First-principles data

* one added water molecule (whole or as two hydroxyls) in amorphous In-Ga-Zn oxide (In:Ga:Zn = 3:1:2), at a site beside a void where it rests at charge 0 as two hydroxyls, with O bonded to Zn at 1.90 Å, Zn at 1.96 Å, and O bonded to Zn at 1.93 Å, Zn at 2.04 Å, Zn at 2.13 Å, Fermi level at the conduction band minimum, against water vapour: DD-PBE0 (remark: a learned potential made the glass; not checked against measurements, and a related check on crystals missed; without dispersion; one site in one model; includes a lasting rearrangement of the glass) formation energy (charge 0) -1.73 eV
* H$_2$ interstitial in melt-quenched amorphous InGaZnO$_4$ (quench rate: 270 K/ps), relative to H$_2$ in the gas phase, Fermi level at the CBM, averaged over positions next to voids: HISS (remark: a learned potential made the glass; not checked against measurements) formation energy (charge 0, where H2 stays whole) 0.11 eV
* SiN(CH3)2 adsorbed on Si-terminated NiSi2(111): RPBE//rev-vdW-DF2 (remark: the same calculation in rev-vdW-DF2 missed its lab check) formation energy (against CH4(g), NH3(g), SiH4(g) and H2(g)) 2.19 eV
* one absorbed water molecule (undissociated or split into a hydroxyl pair) in an amorphous oxide with cation ratio In:Ga:Zn = 4:2:3, at a site beside a void where it rests at charge 0 as two hydroxyls, with O bonded to In at 2.21 Å, In at 2.24 Å, Zn at 2.44 Å, and O bonded to In at 2.17 Å, In at 2.21 Å, Fermi level at the conduction band minimum, against water vapour: HSE06 (relaxed in HSE06) (remark: a learned potential made the glass; not checked against measurements, and a related check on crystals missed; without dispersion; one site in one model) formation energy (charge 0) -0.99 eV
* CH$_3$C(CH$_2$)CH$_2$(ads) on Mo(321): optB88-vdW//rev-vdW-DF2 (remark: the same calculation in rev-vdW-DF2 missed its lab check) formation energy (against CH4(g) and H2(g)) 1.49 eV
* N on O's site in amorphous In-Zn oxide (In:Zn = 1:5), at an O site originally bonded to Zn at 1.96 Å, Zn at 1.99 Å, Zn at 2.01 Å, Zn at 2.09 Å, Fermi level at the conduction band minimum, against ½N2 and ½O2: DD-PBE0 (remark: a learned potential made the glass; not checked against measurements, and a related check on crystals missed; one site in one model) formation energy (charge +1) 5.29 eV, formation energy (charge -1) 3.59 eV
* Rh(C2H4)2Cp adsorbed on Rh(111) precovered with 1.9 (Cp) per nm², slab cell with a surface area of 1.57 nm²: r²SCAN+rVV10//rev-vdW-DF2 (remark: the same calculation in rev-vdW-DF2 missed its lab check on clean surfaces; the slab's lower magnetic state isn't used) formation energy (against Rh(C2H4)2Cp(g)) -1.29 eV, change in adsorption energy from the clean surface (positive if weaker) 0.48 eV
* CCHCHC(C)C(ads) on Ru(0001): rev-vdW-DF2 (remark: this method missed its lab check) formation energy (against CH4(g) and H2(g)) 6.40 eV
* SiH$_3$(ads) on NiSi(111) (Ni/Si-terminated, precovered with Cp at 1.9 × 10¹⁴ cm⁻²), slab cell with a surface area of 1.54 nm²: r²SCAN+rVV10//rev-vdW-DF2 (remark: the same calculation in rev-vdW-DF2 missed its lab check on clean surfaces) formation energy (against SiH4(g) and H2(g)) -0.97 eV
* peroxide state of self-trapped holes (charge +2) in amorphous In-Ga oxide with cation ratio In:Ga = 1:2, within a few Å of an O site at E$_V$, initially d(O–Ga) = 1.80 Å and d(O–In) = 2.13, 2.20 Å, E$_F$ = E$_C$, vs. pristine film: HSE06 (remark: a learned potential made the glass; not checked against measurements, and a related check on crystals missed; one site in one model) formation energy (charge +2) 3.37 eV
* Al(Me-amd)I adsorbed on Al/Ni-terminated NiAl(110), Me-amd: N,N'-dimethylacetamidinate: RPBE//rev-vdW-DF2 (remark: the same calculation in rev-vdW-DF2 missed its lab check) formation energy (against Al(s), CH4(g), NH3(g), HI(g) and H2(g)) 2.99 eV
* COOH/C54-TiSi$_2$(111) (Si-terminated): RPBE//rev-vdW-DF2 (remark: the same calculation in rev-vdW-DF2 missed its lab check) formation energy (against H2O(g), CH4(g) and H2(g)) 2.57 eV
* an interstitial N2 molecule in amorphous In-Ga oxide (In:Ga = 1:5), at a site beside a void where it rests at charge 0 as an N2 molecule, with N bonded to no metal, and N bonded to no metal, Fermi level at the conduction band minimum, against N2 gas: HSE06 (relaxed in HSE06) (remark: a learned potential made the glass; not checked against measurements; without dispersion; one site in one model) formation energy (charge 0) 1.93 eV
* F_O in amorphous In-Ga-Zn-O (In:Ga:Zn = 2:1:3), for E$_F$ at the conduction band minimum and ½F$_2$ and ½O$_2$ reservoirs, at the oxygen site formerly bound to zinc at 1.85 and 2.10 Å and indium at 2.15 Å: DD-PBE0 (remark: a learned potential made the glass; not checked against measurements; one site in one model) formation energy (charge +1) -1.62 eV
* F_O in amorphous In-Ga-Zn-O (In:Ga:Zn = 1:3:6), O site with Ga–O = 1.84 Å and Zn–O = 1.99, 2.01, 2.07 Å before defect formation, E$_F$ = E$_{CBM}$, chemical potentials from ½F$_2$ and ½O$_2$: HSE06 (relaxed in HSE06) (remark: a learned potential made the glass; not checked against measurements; one site in one model) formation energy (charge +1) -0.56 eV, formation energy (charge -1) 0.46 eV
* adsorbed CH$_3$C(CH$_2$)N on ε-TaN(10$\bar{1}$1) (N termination): optB88-vdW//rev-vdW-DF2 (remark: the same calculation in rev-vdW-DF2 missed its lab check) formation energy (against CH4(g), NH3(g) and H2(g)) 0.48 eV
* N_O in a-Ga$_2$O$_3$, site: O, original coordination: 3 Ga (1.81, 1.89, 1.90 Å), Fermi level: CBM, reference states: ½N$_2$ and ½O$_2$: DD-PBE0 (remark: a learned potential made the glass; not checked against measurements, and a related check on crystals missed; a single hole may be bound too weakly; one site in one model) formation energy (charge 0) 4.72 eV
* interstitial O$_2$ in a-InGaZnO with In:Ga:Zn = 3:2:1, site: beside a void, form at q = 0: triplet O$_2$, metal bonds: none on either O, E$_C$ − E$_F$ = 0 eV, reference: O$_2$(g): HISS (remark: a learned potential made the glass; not checked against measurements, and a related check on crystals missed; without dispersion; one site in one model) formation energy (charge 0) 1.29 eV, formation energy (charge -1) 0.25 eV, formation energy (charge -2) -0.03 eV
* nitrogen incorporated in place of oxygen in an amorphous In-Zn-O network (In-to-Zn ratio of 2 to 1), E$_F$ = E$_C$, relative to ½N$_2$ and ½O$_2$, O site with In neighbors at 2.07, 2.15, 2.23 and 2.52 Å in the pristine host: HSE06 (remark: a learned potential made the glass; not checked against measurements, and a related check on crystals missed; one site in one model) formation energy (charge +1) 4.55 eV, formation energy (charge -1) 4.21 eV
* SiN adsorbed on Al-terminated Al3Ta(110): optB88-vdW//rev-vdW-DF2 (remark: the same calculation in rev-vdW-DF2 missed its lab check) formation energy (against NH3(g), SiH4(g) and H2(g)) -0.58 eV
* Hf(HCl)(NH) adsorbed on HfN(100) exposing both Hf and N atoms: rev-vdW-DF2 (remark: this method missed its lab check; the program warned about an electronic state; some starts fell apart, so it may be short-lived) formation energy (against Hf(s), HCl(g), NH3(g) and H2(g)) -0.04 eV
* Ti(N(CH3)2)2(C2H5)Cl adsorbed on Al-terminated γ-TiAl(110): r²SCAN+rVV10//rev-vdW-DF2 (remark: the same calculation in rev-vdW-DF2 missed its lab check; the slab's lower magnetic state isn't used) formation energy (against Ti(s), CH4(g), NH3(g), HCl(g) and H2(g)) 0.84 eV
* interstitial H near the interface of Hf$_{0.5}$Zr$_{0.5}$O$_2$/SiO$_2$ on Si(001), 0.3 Å into the amorphous SiO2 from interface 4, the lower (001) face of Si against SiO2, bonded to 1 O at charge +1, bonded to 1 Si at charge -1, Fermi level at the VBM of Si, against H2 molecules: r2SCAN (remark: one site in one model; not checked against measurements) formation energy (charge +1) 0.68 eV, formation energy (charge 0) 1.44 eV
* an O vacancy in amorphous In-Ga oxide (In:Ga = 1:1), mean over sites, Fermi level at the conduction band minimum, against ½O2: HSE06 (remark: a learned potential made the glass; not checked against measurements) formation energy (charge +2) 3.04 eV